1. C6H14AgN4O12 (P-1): r²SCAN+D3(BJ) formation energy -0.82 eV/atom